First-principles data

[DFT-PBE] Hg₂Sn₂SeTe₃ (P4/mmm), in the Pb₂Sn₂SeTe₃ lattice: average nearest-neighbour interatomic distance = 3.148 angstrom, mean bond length between the Hg site and its 6 nearest neighbours = 3.209 angstrom
[DFT-PBE] Mg₂ZrGeO₆ (R3), in the Mg₂TiGeO₆ lattice: average nearest-neighbour interatomic distance = 1.946 angstrom, mean bond length between the Zr site and its 6 nearest neighbours = 2.104 angstrom
[DFT-PBEsol] Y₂Al₅N₇ (R3̄m), in the Y₂Sc₅N₇ lattice: average nearest-neighbour interatomic distance = 2.264 angstrom, mean bond length between the Al site and its 6 nearest neighbours = 2.244 angstrom
[PBE+D3(BJ)] TaVO₅ (P2₁/m) (remark: doubtful: the cell's symmetry or starting geometry may have kept it from a lower structure): average nearest-neighbour interatomic distance = 1.794 angstrom, longest O bond length in the first coordination shell = 2.112 angstrom
[DFT-PBEsol] TaNbO₅ (Pm), +2% (001) biaxial strain, out-of-plane dimension fixed: average nearest-neighbour interatomic distance = 1.952 angstrom, shortest O nearest-neighbour distance = 1.879 angstrom, longest O bond length in the first coordination shell = 2.154 angstrom
[DFT-PBEsol] AlGa₂P₃ (I4̄m2), +3% (001) biaxial strain, out-of-plane dimension fixed: average nearest-neighbour interatomic distance = 2.406 angstrom, shortest Al nearest-neighbour distance = 2.407 angstrom, longest Al bond length in the first coordination shell = 2.407 angstrom
[DFT-PBEsol] LaLuAl₂O₆ (R32), uniaxial ε_[0001] = +2%, ε_⊥ = 0: average nearest-neighbour interatomic distance = 1.986 angstrom, shortest Lu nearest-neighbour distance = 2.223 angstrom, longest Lu bond length in the first coordination shell = 2.223 angstrom
[DFT-PBE] TaMoIrCo5 (Amm2), +3% biaxial strain in the (001) plane, other dimensions held: average nearest-neighbour interatomic distance = 2.557 angstrom, shortest Ir nearest-neighbour distance = 2.520 angstrom, longest Ir bond length in the first coordination shell = 2.737 angstrom
[DFT-PBE] SnO2 (P42/nmc) (remark: doubtful): average nearest-neighbour interatomic distance = 2.050 angstrom, mean bond length between the Sn site and its 4 nearest neighbours = 2.050 angstrom
[DFT-PBEsol] ZrVSe2Te2, sheet: average nearest-neighbour interatomic distance = 2.604 angstrom, geometric thickness (center to center of the outermost atoms) = 3.439 angstrom, a = 3.624 angstrom, unit cell dimension b = 6.280 angstrom, mean bond length between the V site and its 6 nearest neighbours = 2.626 angstrom
[DFT-PBE] AgCuPdSn (F4̄3m), in the AgCuNiSn lattice: average nearest-neighbour interatomic distance = 2.727 angstrom, mean bond length between the Pd site and its 8 nearest neighbours = 2.727 angstrom
[DFT (LDA)] Ti₂AgIn (P4mm), uniaxial ε_[100] = +2%, ε_⊥ = 0: average nearest-neighbour interatomic distance = 2.795 angstrom, shortest Ti nearest-neighbour distance = 2.741 angstrom
[PBE+D3(BJ)] elemental selenium (Se) (P3₁21), [112̄0], [11̄00] shear strain component = +4.5%: average nearest-neighbour interatomic distance = 2.440 angstrom, shortest Se nearest-neighbour distance = 2.437 angstrom, longest Se bond length in the first coordination shell = 2.451 angstrom
[DFT-PBEsol] In8PAs7 (I-42m), +1.5% biaxial strain in the (110) plane, other dimensions held: average nearest-neighbour interatomic distance = 2.635 angstrom, shortest As nearest-neighbour distance = 2.653 angstrom, longest As bond length in the first coordination shell = 2.671 angstrom
[DFT-PBEsol] Pt₈Al₂Te (P4/mmm), in the Pt₈In₂Te lattice: average nearest-neighbour interatomic distance = 2.756 angstrom, mean bond length between the Al site and its 12 nearest neighbours = 2.787 angstrom
[DFT-PBE] In2GaAlP4 (P-4m2), on the lattice of In2GaAlAs4: average nearest-neighbour interatomic distance = 2.547 angstrom, mean bond length between the P site and its 4 nearest neighbours = 2.583 angstrom
[DFT-PBEsol] Y₃Sc₂InN₆ (Cm), [100], [010] shear strain component = +3%: average nearest-neighbour interatomic distance = 2.279 angstrom, shortest N nearest-neighbour distance = 2.247 angstrom, longest N bond length in the first coordination shell = 2.453 angstrom
[DFT-PBEsol] AuAg₃ (Pm3̄m), in the AuZn₃ lattice: average nearest-neighbour interatomic distance = 2.744 angstrom, mean bond length between the Ag site and its 12 nearest neighbours = 2.744 angstrom
[DFT (LDA)] face-centered cubic gold (remark: doubtful): average nearest-neighbour interatomic distance = 2.880 angstrom, a = 4.073 angstrom, mean bond length between the Au site and its 12 nearest neighbours = 2.880 angstrom [experimental value: a = 4.07 Å (cubic)]
[DFT-PBEsol] AgCuCoSn (Pmm2), +1.5% shear strain between [010] and [100]: average nearest-neighbour interatomic distance = 2.618 angstrom, shortest Ag nearest-neighbour distance = 2.721 angstrom, longest Ag bond length in the first coordination shell = 2.962 angstrom
[DFT-PBEsol] Ca₂Si₂Se₃Te₃ (Cm), in the Ca₂Ge₂Se₃Te₃ lattice: average nearest-neighbour interatomic distance = 2.710 angstrom, mean bond length between the Si site and its 6 nearest neighbours = 2.882 angstrom
[DFT-PBEsol] Ge₃As₄ (I4̄3d): average nearest-neighbour interatomic distance = 2.478 angstrom, a = 8.521 angstrom, mean bond length between the As site and its 3 nearest neighbours = 2.478 angstrom
[DFT-PBE] PbAl2O4 (Cc), on the lattice of PbGa2O4: average nearest-neighbour interatomic distance = 1.859 angstrom, mean bond length between the Al site and its 4 nearest neighbours = 1.791 angstrom
[DFT (LDA)] GeSi2N4 (P21/m), +2% biaxial strain in the (001) plane, other dimensions held: average nearest-neighbour interatomic distance = 1.755 angstrom, shortest Si nearest-neighbour distance = 1.735 angstrom, longest Si bond length in the first coordination shell = 1.770 angstrom